interstitial H near the interface of SiO2 on the polar faces of 4H-SiC (model 3), 1.7 Å into the 4H-SiC from interface 1, the Si face, (0001), of 4H-SiC against SiO2, bonded to 1 C at charge +1, bonded to 3 Si at charge -1 by HISS (remark: one site in one model; shallow levels aren't counted) => stable charge with the Fermi level at the VBM of 4H-SiC 1 e, stable charge with the Fermi level at the CBM of 4H-SiC -1 e